Simulation summary

Crystal; Case; Method; Remark; Result
pristine Ir(111); ordered monolayer of the amine C4H11N (R-NH2 → RNH2*, R = butyl), molecules packed at 3.93 per nm², 1 to a cell; r2SCAN+rVV10 on rev-vdW-DF2 geometries; "not checked against measurements; a thicker slab probably binds a little more strongly"; SAM formation energy per molecule vs the unfunctionalized surface and gas-phase precursor (negative if exothermic) -1.57 eV
clean RuAl(110); ordered monolayer of the phosphonic acid C11H25O4P (R-PO(OH)2 → RPO3H* + ½ H2, R = 11-hydroxyundecyl), molecules packed at 3.99 per nm², 1 to a cell; rev-vdW-DF2; "not checked against measurements; r2SCAN+rVV10's magnetism here may be an artefact"; "SAM formation energy per molecule vs the unfunctionalized surface and gas-phase precursor (negative if exothermic) -2.82 eV; area-normalized reaction energy with respect to the uncoated substrate and the vapor (negative values favorable) -11.3 eV/nm²; substrate work function before coating 4.95 eV"
clean RuO2(110); ordered monolayer of the thiol C6H6S (R-SH → RS* + H*, R = phenyl, H* on a surface anion), molecules packed at 2.55 per nm², 1 to a cell; rev-vdW-DF2; "not checked against measurements; r2SCAN+rVV10's magnetism here may be an artefact; without spin, though the layer may be magnetic"; "SAM formation energy per molecule vs the unfunctionalized surface and gas-phase precursor (negative if exothermic) -2.56 eV; area-normalized reaction energy with respect to the uncoated substrate and the vapor (negative values favorable) -6.5 eV/nm²"
bare tetragonal SrTiO3(001), TiO2-ended; ordered monolayer of the carboxylic acid C11H5F17O2 (R-COOH → RCOO* + H*, R = 1H,1H,2H,2H-perfluorodecyl, H* on a surface anion), 3.3 molecules per nm², 1 per cell; BEEF-vdW on rev-vdW-DF2 geometries; not checked against measurements; SAM formation energy per molecule vs the unfunctionalized surface and gas-phase precursor (negative if exothermic) -2.66 eV
pristine Ti(0001); ordered monolayer of the phosphonic acid C10H6F17O3P (R-PO(OH)2 → RPO3H* + ½ H2, R = 1H,1H,2H,2H-perfluorodecyl), molecules packed at 2.69 per nm², 1 to a cell; optB88-vdW on rev-vdW-DF2 geometries; "not checked against measurements; r2SCAN+rVV10's magnetism here may be an artefact; a packing that reacted further is lower, so the layer may not last; without spin, though the layer may be magnetic"; SAM formation energy per molecule vs the unfunctionalized surface and gas-phase precursor (negative if exothermic) -5.34 eV
α-quartz SiO2(10-10) with 7.6 vicinal silanols per nm²; ordered monolayer of the aminosilane C12H29NSi (O-H* + R-SiMe2(NMe2) → O-SiMe2R* + HNMe2, R = octyl), molecules packed at 2.55 per nm², 2 to a cell; optB88-vdW on rev-vdW-DF2 geometries; not checked against measurements; SAM formation energy per molecule vs the unfunctionalized surface and gas-phase precursor (negative if exothermic) -1.49 eV
clean alpha-Al2O3 (1-102); ordered monolayer of the amine C18H39N (R-NH2 → RNH2*, R = octadecyl), molecules packed at 4.11 per nm², 1 to a cell; BEEF-vdW on rev-vdW-DF2 geometries; not checked against measurements; SAM formation energy per molecule vs the unfunctionalized surface and gas-phase precursor (negative if exothermic) -2.41 eV
pristine Mo(110); ordered monolayer of the carboxylic acid C8H8O2 (R-COOH → RCOO* + ½ H2, R = benzyl), molecules packed at 4.09 per nm², 2 to a cell; optB88-vdW on rev-vdW-DF2 geometries; "not checked against measurements; a carboxylate has bent over, and binds through its carbon too"; SAM formation energy per molecule vs the unfunctionalized surface and gas-phase precursor (negative if exothermic) -2.87 eV